DFT results

C<sub>4</sub>OsSc<sub>3</sub> (C2/m, #12), holes in the valence band by HSE06 + spin-orbit coupling -> Seebeck coefficient (1e+18 cm⁻³ doping, 300 K) 12 μV K⁻¹, Seebeck coefficient (1e+19 cm⁻³ doping, 300 K) 12 μV K⁻¹, Seebeck coefficient (1e+20 cm⁻³ doping, 300 K) 12 μV K⁻¹, Seebeck coefficient (1e+21 cm⁻³ doping, 300 K) 16 μV K⁻¹
F<sub>9</sub>Ga<sub>2</sub>In (P321, #150), free carriers (electrons) by HSE06 + spin-orbit coupling -> Seebeck coefficient (1e+18 cm⁻³ doping, 300 K) -408 μV K⁻¹, Seebeck coefficient (1e+19 cm⁻³ doping, 300 K) -217 μV K⁻¹, Seebeck coefficient (1e+20 cm⁻³ doping, 300 K) -71 μV K⁻¹
F<sub>8</sub>Na<sub>3</sub>Ta (C2/c, #15), free carriers (electrons) by HSE06 + spin-orbit coupling (remark: The electrons are so heavy that they may hop rather than move in bands, which the calculation assumes) -> Seebeck coefficient (1e+18 cm⁻³ doping, 300 K) -749 μV K⁻¹, Seebeck coefficient (1e+19 cm⁻³ doping, 300 K) -550 μV K⁻¹, Seebeck coefficient (1e+20 cm⁻³ doping, 300 K) -353 μV K⁻¹, Seebeck coefficient (1e+21 cm⁻³ doping, 300 K) -162 μV K⁻¹
rhombohedral Bi<sub>2</sub>Se<sub>3</sub> (R-3m, #166), free carriers (electrons) by r2SCAN + spin-orbit coupling (remark: The undoped crystal's own electrons and holes change the coefficient by 10 μV/K or more up to 10¹⁸ per cm³ at 300 K, up to 10¹⁹ at 600 K and up to 10¹⁹ at 900 K, and the second set's often at heavier doping and lower temperature too. Those values hang on the gap, and on giving electrons and holes the same relaxation time. r2SCAN usually makes a gap too narrow. HSE06 gives these bands a gap of 0.09 eV) -> Seebeck coefficient (1e+18 cm⁻³ doping, 300 K) -157 μV K⁻¹, Seebeck coefficient (1e+19 cm⁻³ doping, 300 K) -99 μV K⁻¹, Seebeck coefficient (1e+20 cm⁻³ doping, 300 K) -47 μV K⁻¹